Computed values

## Rh5IrW2 [No. 38]
RPA@r2SCAN results
formation energy: -0.3 eV/atom

## Cu2Ag3LiP2S8 [No. 5]
DFT-PBEsol results
formation energy: -0.4 eV/atom

## Zr2PdCo3Si4 [No. 21]
DFT-PBEsol results
formation energy: -0.9 eV/atom

## Sn3CdPbTe5 [No. 8]
PET-OMat-S (machine-learned potential) results
formation energy: -0.3 eV/atom

## AlInLa [No. 62]
DFT-r2SCAN results
formation energy: -0.6 eV/atom

## CuPt5 [No. 12]
MACE-MPA-0 (machine-learned potential) results
formation energy: -0.1 eV/atom

## Pt3Ca4 [No. 166]
DFT-HSE06 results
remark: doubtful: it includes the strain energy of another functional's geometry
formation energy: -0.9 eV/atom

## D023 MgAg3 [I4/mmm]
DFT-r2SCAN results
formation energy: -0.1 eV/atom